crystal; symmetry; method; result
Ba4 Ge1 S7 Se1 Sn1; P1; r2SCAN meta-GGA; mean Ge–neighbor distance (4 nearest neighbors) 2.254 angstrom
Ge1 O4 Si1; P1; r2SCAN meta-GGA; mean Ge–neighbor distance (4 nearest neighbors) 1.736 angstrom
Ge1 N8 Si3 Zn4; P1; r2SCAN meta-GGA; mean Ge–neighbor distance (4 nearest neighbors) 1.849 angstrom
Ge1 Si3; P2/m; r2SCAN meta-GGA; mean Ge–neighbor distance (4 nearest neighbors) 2.404 angstrom
Ge1 In4 Pb3 Te4; Cm; r²SCAN+rVV10; "mean Ge–neighbor distance (4 nearest neighbors) 2.680 angstrom; mean Pb–neighbor distance (4 nearest neighbors) 2.827 angstrom"
Ge1 N4 Sn1 Zn2; Pc; HSE06 hybrid DFT; "mean Ge–neighbor distance (4 nearest neighbors) 1.863 angstrom; mean Sn–neighbor distance (4 nearest neighbors) 2.052 angstrom"
Sn6Si5Ge; Cm; r2SCAN meta-GGA; "mean Ge–neighbor distance (4 nearest neighbors) 2.522 angstrom; mean Si–neighbor distance (4 nearest neighbors) 2.538 angstrom"
Ge1 Sn7; Cm; r2SCAN meta-GGA; "mean Ge–neighbor distance (4 nearest neighbors) 2.714 angstrom; mean Sn–neighbor distance (4 nearest neighbors) 2.810 angstrom"
Zn4SiGe3N8; P1; r2SCAN meta-GGA; mean Ge–neighbor distance (4 nearest neighbors) 1.857 angstrom
Ge1 Li4 N6 Sn1 Sr3; Cm; HSE06 hybrid DFT; "mean Ge–neighbor distance (4 nearest neighbors) 1.908 angstrom; mean Sn–neighbor distance (4 nearest neighbors) 2.078 angstrom"
Au4Sn3GeAs4; P1; r2SCAN meta-GGA; mean Ge–neighbor distance (4 nearest neighbors) 2.548 angstrom
Zn4SnGeO8; C2/m; HSE06 hybrid DFT; "mean Ge–neighbor distance (4 nearest neighbors) 1.772 angstrom; mean Sn–neighbor distance (4 nearest neighbors) 1.957 angstrom"